Simulation summary

Sn5CdSe6 in C2/m
functional: r2SCAN
formation energy: -0.4 eV/atom

monoclinic Pd8Zn3 in C2/m
functional: r2SCAN
formation energy: -0.4 eV/atom